DFT results

Within r2SCAN meta-GGA, Ga₅Ir₆Co (space group Immm, orthorhombic) is found to have a heat of formation of -0.38 eV atom⁻¹.